Simulation summary

Sc$_3$Mg$_2$ [P4/mmm], (101)-oriented surface, ScMg-terminated, with ScMg and 2 Sc beneath | r2SCAN | surface energy: 1.19 J/m²
MgIn2O4 [P4122], (100) surface, ending in half a plane of O over half a plane of In, half a plane of O and MgIn3O4, from the bulk band edges | r2SCAN | ionization energy: 7.04 eV